Calculated properties

[rev-vdW-DF2] Cr2Ni5Pt (I4/mmm, no. 139) (remark: doubtful): spin polarisation near the Fermi level = 61.66 %
[HSE06 hybrid DFT] ThTeF2 (Pmmn), -2.4% uniaxial strain along [001]: lattice constant a = 4.213 Å, lattice constant b = 5.849 Å, lattice constant c = 6.229 Å, density = 8.603 g/cm³, mean distance to the nearest neighbour = 2.638 Å, shortest distance from Te to its first shell of neighbours = 3.210 Å